{"compound": "protolytic cleavage of a ligand from RhCl(CO)2 by CH3CH(CH3)OH yielding Rh(CH3CH(CH3)O)(CO)2 and HCl in the gas phase", "method": "r²SCAN-D4//ωB97X-D3(BJ)", "remark": "the same calculation in ωB97M-V missed its lab check on transition metals' reaction enthalpies", "ΔHr(T = 298 K) [kJ mol⁻¹]": 36.5}
{"compound": "surface obtained by adsorbing 6.2 HF per nm² on the bare (111) face of bixbyite-structured Y2O3", "system": "1.94 nm² cell", "method": "r²SCAN+rVV10", "remark": "a rebuilt layer, which a real surface needn't reach", "nbb,broken per simulation cell": 3}
{"compound": "hydroxylated α-Al2O3(0001), with 15.3 bridging OH per nm²", "system": "band of the bend of OH bonded to two Al (the 4th highest in wavenumber of 4 such; 4 modes per cell) at the reacting site before the step O-H* + O-MoF5* → (O)2MoF4* + HF (earlier: MoF6 binds at O-H and loses F as HF), 1.4 nm² cell", "method": "r²SCAN+rVV10", "remark": "less sure, as it couples to atoms that were held", "contrib. of named motion to band [%]": 64}
{"compound": "MoO2Cl2 on clean β-Ga2O3(010)", "system": "coverage 0.73 per nm², intact", "method": "r²SCAN+rVV10", "remark": "the surface is metastable, as it has a lower form; at best metastable, as a reacted form is lower in r2SCAN+rVV10", "shortest bond from adsorbate Cl to surface Ga [Å]": 2.28, "shortest bond from adsorbate Mo to surface O [Å]": 1.88, "shortest bond from adsorbate O to surface Ga [Å]": 1.89, "largest Δd(Mo-Cl) on adsorption [Å]": 0.363, "largest Δd(Mo-O) on adsorption [Å]": 0.082}
{"compound": "the gas-phase reaction La(OMe)3 → LaH(OMe)2 + HCHO", "method": "transition-state theory on ωB97M(2)//PBE0-D3(BJ)", "remark": "not checked against measurements; the saddle lies below the separated products; a lower saddle may have been missed", "log10 of the first-order rate coefficient at the high-pressure limit, in s⁻¹, at 200 °C": -11.4, "log10 of the first-order rate coefficient at the high-pressure limit, in s⁻¹, at 300 °C": -6.2, "log10 of the first-order rate coefficient at the high-pressure limit, in s⁻¹, at 400 °C": -2.5}
{"compound": "interstitial N in a stack of amorphous HfO2 and amorphous SiO2 between TiN(001) electrodes with 1.7 more O per nm²", "system": "2.1 Å from the electrode's outer plane at interface 1 (with the amorphous HfO2), 8.6×10¹³ per cm²", "method": "LAK", "remark": "one site in one model; the defect moves or rebonds away from this site", "defect-to-electrode electron transfer (Bader charge analysis)": -1.34, "Bader charge of the N atom [e]": -1.67}
{"compound": "Ru(0001), with a quarter layer of O in hcp hollows (2×2)", "system": "C atom (bonded to 2 H, C and Ru, and to Ru of the surface) of intact adsorbed (2,4-dimethylpentadienyl)(ethylcyclopentadienyl)ruthenium, coverage 0.99 per nm²", "method": "r²SCAN ΔSCF on r²SCAN+rVV10 geometries", "remark": "not checked against measurements", "core-level C 1s binding-energy shift (relative to C bonded to 2 H, C and Ru in gaseous Ru(EtCp)(dmpd), after adding the adsorbate-free surface's work function) [eV]": 0.22, "initial-state part of the C 1s shift (relative to C bonded to 2 H, C and Ru in gaseous Ru(EtCp)(dmpd), after adding the adsorbate-free surface's work function) [eV]": 2.21, "final-state (screening) part of the C 1s shift (relative to C bonded to 2 H, C and Ru in gaseous Ru(EtCp)(dmpd), after adding the adsorbate-free surface's work function) [eV]": -1.99}
{"compound": "Al on Ta's site in amorphous Ta4N", "system": "mean over sites", "method": "PBEsol on r²SCAN geometries", "remark": "not checked against measurements; a learned potential made the glass; sites were chosen for an easy hop of the host's atom", "jump barrier into an adjacent tantalum vacancy [eV]": 0.38}
{"compound": "SrTiO3", "space_group": "Pm-3m, cubic", "system": "cubic perovskite structure, in tension along [110], other stresses relaxed", "method": "DFT (PBEsol)", "remark": "the same calculation in r2SCAN missed its lab check; in r2SCAN the structure is unstable, or nearly so, even before it's strained; earlier instabilities weren't tested", "ideal tensile strength σ_ideal at the first Cauchy stress maximum [GPa]": 54.2}
{"compound": "gaseous PF3", "system": "name: phosphorus trifluoride", "method": "ωB97M-V//ωB97X-D3(BJ)", "remark": "the ion is at best metastable", "contribution of phosphorus 3p atomic orbitals to the molecular orbital holding the excess electron in the relaxed anion [%]": 78, "contribution of fluorine 2p atomic orbitals to the molecular orbital holding the excess electron in the relaxed anion [%]": 20, "r.m.s. radius of the attached electron's orbital in the geometry-optimised anion [Å]": 1.5}
{"compound": "α-cristobalite SiO2(101) with 4.9 single silanols per nm²", "system": "Hf atom (in Cl3H2Hf2O3; bonded to 2 O and 3 Cl) of the adsorbed product of the step Hf-O-H* + HfCl4 → Hf-O-HfCl3* + HCl (earlier: HfCl4 binds at O-H and loses Cl as HCl, then H2O replaces the grafted group's Cl with OH, releasing HCl (three times)), coverage 0.61 per nm²", "method": "HSE06 ΔSCF on r²SCAN+rVV10 geometries", "remark": "not checked against measurements; the product may have lower forms; less sure for a transition metal in a compound", "ΔEB(Hf 4f7/2) relative to Hf bound to 4 Cl in HfCl4(g) [eV]": -1.28}
{"compound": "β-Si3N4(0001), surface coverage 6.0 NH2 nm⁻² and 6.0 NH nm⁻²", "system": "reaction N-H* + AlMe2(OiPr) → N-AlMe(OiPr)* + CH4 (first ligand exchange), 1.50 nm² cell", "method": "rev-vdW-DF2//r²SCAN+rVV10", "remark": "r2SCAN+rVV10 missed its lab check on barriers", "Ea (relative to the adsorbed state) [eV]": 1.30, "ΔETS with reactants at infinite separation as reference [eV]": -0.28, "Ea,rev (from adsorbed products) [eV]": 1.25}
{"compound": "amorphous InGaZnO4 with a low mass density of 5.24 g cm⁻³", "system": "In atom (neighbours O at 2.10, 2.14, 2.18, 2.20, 2.22 and 2.28 Å; nearest metal Ga at 2.86 Å; 4.01 Å from the defect) at an O vacancy (charge +1; the missing O was bonded to 2 In and 1 Ga; nearest metals In at 2.4 Å, In at 2.5 Å, Ga at 3.1 Å, Ga at 3.1 Å and In at 3.5 Å)", "method": "r2SCAN meta-GGA", "remark": "a learned potential made the glass; this form is never the stable one in HSE06", "atomic s spin population ρs in the PAW sphere [electrons]": 0.005, "np↑ − np↓ within the atomic PAW sphere [electrons]": 0.003, "d-projected spin population within the atomic PAW sphere [electrons]": 0.001}
{"compound": "amorphous HfO2 with 6.7 OH per nm²", "system": "reaction O-H* + HfI4 → O-HfI3* + HI at a full inhibitor layer of acetylacetone (enol) (bound by Hacac + OH* → C5H7O2* + H2O; 3.3 per nm²), 1.19 nm² cell", "method": "rev-vdW-DF2//r²SCAN+rVV10", "remark": "not checked against measurements; a surface atom is drawn up, over an unknown barrier; one patch of a glass that a learned potential made", "reaction energy from the separated reactants to the adsorbed products [eV]": 0.01, "ΔE_rxn (separated reactants → separated products) [eV]": 0.38}
{"compound": "gas-phase reaction SiH3Cl + HF → SiH2FCl + H2", "method": "ωB97M(2)//PBE0-D3(BJ)", "298 K reaction enthalpy [kJ mol⁻¹]": -124.7}
{"compound": "the reaction Ti(C6H6)2* → Ti(cyclo[CCHCHCHCHCH])(C6H6)* + H* on Si-terminated C49-TiSi2(021) (axes a < c < b)", "method": "optB88-vdW//rev-vdW-DF2", "remark": "this method puts whole depositions too far uphill", "reaction energy at infinite separation of the adsorbed species [eV]": -1.35}
{"compound": "B4C", "space_group": "Cm", "system": "Ge on C's site, on the 2a site with 6 B neighbours at a mean 1.74 Å", "method": "r²SCAN with HSE06 band edges", "stable dopant charge state q (the only one) [e]": 0.00}
{"compound": "3C-GaP", "system": "Ga_i center, charge 0, spin 1/2, about Cs symmetry, nucleus: P with 5 Ga at 2.37 to 2.62 Å, 2.43 Å from the atom with the most spin, mean of 2 alike", "method": "DD-PBE0 on HSE06 geometries", "remark": "this charge is never the stable one; the state is in doubt; the isotropic part lacks core polarization", "isotropic ³¹P hyperfine coupling constant [MHz]": 186, "³¹P anisotropic hyperfine coupling constant b (A∥ = a + 2b) [MHz]": 8.36}
{"compound": "amorphous In-Ga-Zn oxide (In:Ga:Zn = 1:3:6)", "system": "O atom (bonded to 4 Zn; 2.97 Å from the defect) at an O vacancy holding one H (charge +1; as H on metal; the missing O was bonded to 1 Ga and 3 Zn; nearest metals Zn at 1.7 Å, Zn at 1.9 Å, Zn at 2.2 Å, Ga at 2.9 Å and Zn at 2.9 Å)", "method": "LAK on r²SCAN geometries", "remark": "such values missed their lab check; a learned potential made the glass", "¹⁷O NMR quadrupolar coupling parameter C_Q [MHz]": 1.71}
{"compound": "the aqueous cleavage of the Ge-O bond of Ge(OH)2F-OSiH3 (a cluster model of SiGe's oxide) by HF", "system": "3 further explicit waters, etchant at 1 mol/L, associative path", "method": "B3LYP-D4/C-PCM", "remark": "this method missed its lab check", "Gibbs free energy increase at 25 °C between the two points that define the ωB97M-V barrier [kJ mol⁻¹]": 22.0}
{"compound": "TiO2 in the rutile structure", "system": "(100) film strained 25% of the way to the lattice of RhO2, space group Pnnm, the ideal rutile cell's axes", "method": "r²SCAN+rVV10", "remark": "this method missed its lab check; functionals disagree on whether it's polar; r2SCAN+rVV10 missed a lab check of how strain shifts anatase's soft mode; undoped rutile TiO2 comes out much too soft", "polar soft-mode frequency ωSM along a [1/cm]": 96, "ω_soft (E ∥ b) [1/cm]": 99, "soft-mode wavenumber along c [1/cm]": 69, "relative contribution of the soft mode to the lattice dielectric constant along a": 0.99, "soft-mode share of the b-axis lattice permittivity": 0.99, "relative contribution of the soft mode to the lattice dielectric constant along c": 1}
{"compound": "BO* + * → B* + O* on Mo(111), with * a surface site", "method": "harmonic transition-state theory on RPBE//rev-vdW-DF2", "log10(kf/s⁻¹) at 200 °C": 3.6, "log10(kf/s⁻¹) at 300 °C": 5.1, "log10(kf/s⁻¹) at 400 °C": 6.3, "log10 of the reverse rate constant in s⁻¹ at 300 °C, per site at unit coverages": 8.5}
{"compound": "amorphous indium-zinc oxide (2:1 In:Zn)", "system": "O atom (bonded to 1 In and 3 Zn; 3.99 Å from the defect) at interstitial H (charge -1; as a hydroxyl; nearest metals In at 2.6 Å, Zn at 2.7 Å, In at 2.7 Å, In at 2.7 Å and Zn at 2.8 Å)", "method": "r2SCAN meta-GGA", "remark": "not checked against measurements; a learned potential made the glass; it may ionize in a larger cell; metals trap two of the electrons, and in HSE06 such forms are almost never as stable as charge +1; without the cell's charged background, about 0.2 eV higher per unit of positive charge; with the core hole its sign may differ", "initial-state O 1s core-level binding energy shift relative to the O average in the defect-free film [eV]": -0.27, "O 1s BE shift (initial state only, same atom, defective minus pristine) [eV]": -0.03}
{"compound": "aqueous Ti(OH)3-OTi(OH)3 + H3PO4 reaction (Ti–O cleavage, TiO2 cluster model)", "system": "3 further explicit waters, etchant at 1 mol/L, a path on which the metal first binds the new group", "method": "ωB97M-V/C-PCM//B3LYP-D4", "remark": "this method missed its lab check; the change with temperature is unreliable; rough, as its top isn't a saddle; B3LYP-D4 and ωB97M-V disagree, so the saddle may be misplaced; the metal has fewer neighbors than in many solids, so may react far more easily than its film; the metal may hold too few waters; ωB97M-V's barriers on metals are below measured ones; forms with a further bridge, which can be much lower, were left out", "log10(k_Eyring/s⁻¹) per bond at 80 °C with 1 mol/L etchant": 4.5, "log10(k_Eyring/s⁻¹) per bond at 160 °C with 1 mol/L etchant": 6.2}